Calculated properties

Ca4AsSe2Cl in I4/mmm, on the lattice of Ca4AsS2Cl; PBEsol; calculated min. direct gap: 1.065 eV
intermetallic Pd5PtAg2 in P2/m, No. 10; PBEsol; density of states within about 0.2 eV of the Fermi energy: 1.434 states/eV per atom
titanium nickel germanide TiNiGe in P-62m, No. 189; PBEsol; elastic modulus C33: 260.9 GPa; elastic modulus C44: 114.9 GPa; maximum zone-centre vibrational frequency of the computational cell: 313.0 cm⁻¹; Poisson's ratio (Voigt–Reuss–Hill average): 0.288; longitudinal sound velocity vl (polycrystalline): 6.292 km s⁻¹; isotropic aggregate VS: 3.436 km s⁻¹
NiBaPF in P4/nmm, No. 129, (001)-plane biaxial strain: +0.8%; PET-MAD-S 1.6 (machine-learned potential); E(ε) − E(0): 0.776 meV atom⁻¹; direction-averaged in-plane stress σip (positive for tension): 0.822 GPa